First-principles data

## unsupported (101) nanosheet comprising 6 cationic layers of t-ZrO2 (P42/nmc), indexed with a = 3.6 Å, b = 3.6 Å, c = 5.2 Å, no adsorbates, Sm-doped in the first cation layer, 2 Sm on Zr sites and 1 O vacancy per 45 Å² cell
r²SCAN on r²SCAN+rVV10 geometries results
remark: not checked against measurements
Sm substitution energy, bixbyite-structure Sm2O3 consumed and monoclinic ZrO2 produced: -0.780 eV per Sm
change in vacuum-level offset upon doping (face nearer the dopants minus far face): -0.59 eV

## isolated slab with 6 metal-atom layers built from bulk P21/c Hf0.5Zr0.5O2 in the (-111) orientation, Hf and Zr in alternate planes, bare, doped with 2 Sm for Hf and 1 O vacancy per 44 Å² cell, dopants in the middle layers
LDA on r²SCAN+rVV10 geometries results
remark: not checked against measurements
Sm substitution energy, bixbyite-structure Sm2O3 consumed and monoclinic HfO2 produced: 0.666 eV per Sm
magnitude of the change in the vacuum-level step ΔE_vac due to doping: 0.49 eV